Simulation summary

crystal & symmetry & system & theory & remark & result \\
\hline
LaZnPO & P4/nmm & (102) surface, ending in ZnO over P, from the bulk band edges & DFT-HSE06 & - & ionization energy 4.25 eV \\
LaTa$_3$O$_9$ (001) & Pnma, no. 62 & top layer 2 Ta, then O & DFT-r2SCAN & - & isotropic part of the surface stress tensor (positive for tension) 2.3 N/m \\
Ba2CaTe3 & P-3m1 & Eu on Ca's site, in the growth that favours it most & r2SCAN+rVV10 with HSE06 band edges & - & formation energy with the Fermi level at midgap -0.05 eV \\
wurtzite gallium nitride & P6$_3$mc, no. 186 & Cd$_{\mathrm{Ga}}$–Li$_{\mathrm{Ga}}$ center & DFT-HSE06 & the host may rearrange around Cd_Ga–Li_Ga(0) & net magnetic moment of the defect with charge 0 1 μ_B \\
ordered Ge$_{0.4375}$Si$_{0.5625}$ (120) & P1, no. 1 & top layer Ge$_4$Si$_4$, then Ge$_3$Si$_5$ & DFT-r2SCAN & - & work function 4.82 eV \\
Ti$_3$TaC$_4$ (201) & Cmmm, no. 65 & top layer Ti$_3$TaC$_4$, then Ti$_3$TaC$_4$ & DFT-r2SCAN & - & surface energy σ 1.69 J/m² \\
ZnMnSiO$_4$ (001) & Cmcm, no. 63 & top layer a half layer of Mn, then O, from the bulk band edges & r2SCAN+U & - & EA 3.25 eV \\
Ca2(Se2O5)(SeO3) & P-1 & F on O's site, site 2i at 0.25 0.07 0.96, in the growth that favours it most & r2SCAN with HSE06 band edges & - & formation energy with the Fermi level at midgap 1.41 eV \\